- RbAgTe in P-6m2: LDA effective mass of electrons 0.07 m_0
- Cd5MgSe3Te3 in P3m1: r²SCAN+D4 effective mass of electrons 0.11 m_0
- LuGaSe2 in R-3m: WC effective mass of electrons 0.53 m_0
- ScAsS3 in R3c: r²SCAN+D3(BJ)-ATM effective mass of electrons 1.60 m_0
- Al2Se2S in Cm: LDA (remark: doubtful) effective mass of electrons 0.37 m_0
- HfV3S6 in R-3: HSE03 effective mass of electrons 1.25 m_0
- BaRaSe2 in Pmmn, 2 + 2 superlattice: r²SCAN (remark: doubtful) effective mass of electrons 0.43 m_0
- BaCa2Sb2 in P-3m1: EV93 effective mass of electrons 0.58 m_0
- Zn4SSe2Te in P-4m2: PBEsol effective mass of electrons 0.10 m_0
- HgZn3S2Se2 in P3m1: AM05+U effective mass of electrons 0.11 m_0
- Pb2Sn2ZnTe5 in P3m1: HLE17 effective mass of electrons 0.25 m_0
- NaAlP2Se6 in C2: rVV10 effective mass of electrons 0.25 m_0